{"compound": "hexagonal TaCo(101̄0) surface", "space_group": "P6₃/mmc, no. 194", "system": "film 12.9 angstroms in thickness", "method": "r2SCAN", "specific surface energy [J m-2]": 3.09}
{"compound": "tetragonal WMoPt₄(110) surface", "space_group": "P4/mmm, no. 123", "system": "film 7.8 angstroms in thickness", "method": "PET-OMAD-S (machine-learned potential)", "specific surface energy [J m-2]": 2.63}
{"compound": "monoclinic NbVC(010) surface", "space_group": "C2/m, no. 12", "system": "film 9.0 angstroms in thickness", "method": "PBEsol", "specific surface energy [J m-2]": 3.21}
{"compound": "rhombohedral KBiSTe(112̄0) surface", "space_group": "R3m, no. 160", "system": "film 4.3 angstroms in thickness", "method": "PET-OMAD-S (machine-learned potential)", "specific surface energy [J m-2]": 0.22}
{"compound": "rhombohedral V₄Mo(0001) surface", "space_group": "R3̄m, no. 166", "system": "film 17.4 angstroms in thickness", "method": "PBEsol", "specific surface energy [J m-2]": 3.26}
{"compound": "monoclinic CaY₃Bi₄(010) surface", "space_group": "P2/c, no. 13", "system": "film 8.8 angstroms in thickness", "method": "HSEsol", "remark": "doubtful: it includes the strain energy of another functional's geometry", "specific surface energy [J m-2]": 0.81}
{"compound": "tetragonal KAuTe₂(100) surface", "space_group": "P4/mbm, no. 127", "system": "film 16.1 angstroms in thickness", "method": "HSE06", "specific surface energy [J m-2]": 0.12}
{"compound": "tetragonal HfZr₂NbN₄(110) surface", "space_group": "P4/mmm, no. 123", "system": "film 4.5 angstroms in thickness", "method": "r2SCAN+D3(BJ)-ATM", "specific surface energy [J m-2]": 1.72}
{"compound": "tetragonal Zr₂Pd₂AlSb(110) surface", "space_group": "I4̄2d, no. 122", "system": "film 4.4 angstroms in thickness", "method": "SevenNet-l3i5 (machine-learned potential)", "specific surface energy [J m-2]": 1.31}
{"compound": "monoclinic AgVF₆(100) surface", "space_group": "C2/m, no. 12", "system": "film 7.8 angstroms in thickness", "method": "MS1", "remark": "doubtful: it includes the strain energy of another functional's geometry", "specific surface energy [J m-2]": 0.08}
{"compound": "tetragonal CaC₄O₄(110) surface", "space_group": "I4₁/amd, no. 141", "system": "film 7.3 angstroms in thickness", "method": "PBEsol", "specific surface energy [J m-2]": 0.37}
{"compound": "V2MoCr", "space_group": "Fm-3m", "system": "(110) surface, 8.4 Å film", "method": "r2SCAN", "specific surface energy [J m-2]": 2.94}
{"compound": "cubic YScAuAg(110) surface", "space_group": "F4̄3m, no. 216", "system": "film 4.9 angstroms in thickness", "method": "PBEsol", "specific surface energy [J m-2]": 1.10}
{"compound": "hexagonal YMn₆Ge₆(101̄1) surface", "space_group": "P6/mmm, no. 191", "system": "film 11.6 angstroms in thickness", "method": "r2SCAN", "specific surface energy [J m-2]": 1.33}
{"compound": "orthorhombic Fe₆AlSi₅(001) surface", "space_group": "Immm, no. 71", "system": "film 17.5 angstroms in thickness", "method": "PET-OMat-S (machine-learned potential)", "specific surface energy [J m-2]": 1.89}
{"compound": "orthorhombic Pd₃Au₃Cu₂(100) surface", "space_group": "Immm, no. 71", "system": "film 7.8 angstroms in thickness", "method": "rev-vdW-DF2", "remark": "doubtful: it includes the strain energy of another functional's geometry", "specific surface energy [J m-2]": 1.71}